Calculations on Ca substituting for Ba (18-fold site) in Ba3Ir4Ge16 in Fmmm (1 in 6) with r²SCAN yield a substitution energy of 0.78 eV.
With optPBE-vdW, we obtain for Co substituting for Ni in Mo3Ni in Pm-3n (1 in 8) (remark: doubtful: it includes the strain energy of another functional's geometry) a substitution energy of 0.15 eV.
With GGA-PBEsol, we obtain for a substitutional Li impurity at the Ag site in AgPtNb6 in Pm-3 (sublattice concentration 1/4) a substitution energy of 0.62 eV.
Calculations on a substitutional Sn impurity at the Ge site (site 2 of 3) in ZnPd3La2Ge4 in C222 (sublattice concentration 1/12) with PET-OMat-S (machine-learned potential) yield a substitution energy of 0.24 eV.
Calculations on a substitutional Sc impurity at the Ca site in cubic antiperovskite Ca3GeO (sublattice concentration 1/24) with WC (remark: doubtful: it includes the strain energy of another functional's geometry) yield a substitution energy of 0.56 eV.
Calculations on I substituting for S (site 3 of 5) in Hf3S5Te in P3m1 (1 in 20) with GAM (remark: doubtful: it includes the strain energy of another functional's geometry) yield a substitution energy of 1.11 eV.
Calculations on a substitutional Sn impurity at the Ga site (site 1 of 4) in Ga4In4SSe7 in Cm (sublattice concentration 1/8) with MACE-MPA-0+D3(BJ) (machine-learned potential) yield a substitution energy of 0.46 eV.
Calculations on a substitutional In impurity at the Ti site in δ′-Ti2N (sublattice concentration 1/20) with r2SCAN+SOC (remark: doubtful: it includes the strain energy of another functional's geometry) yield a substitution energy of 3.50 eV.
Calculations on a substitutional Sn impurity at the Ge site in Cu2GeS3 in Cmc2_1 (sublattice concentration 1/6) with r²SCAN yield a substitution energy of 0.05 eV.
Calculations on a substitutional F impurity at the O site (3-fold site) in AlLaGeO5 in C2/c (sublattice concentration 1/20) with r2SCAN+D3(BJ) yield a substitution energy of 1.42 eV.
Calculations on a substitutional Ge impurity at the Si site (13-fold site) in Zr5Si4 in P6_3/mcm (sublattice concentration 1/16) with GGA-PBEsol yield a substitution energy of -0.04 eV.
Calculations on a substitutional Al impurity at the Pb site in SnPbS2 in P2_1/c (sublattice concentration 1/8) with r2SCAN+rVV10 yield a substitution energy of 0.20 eV.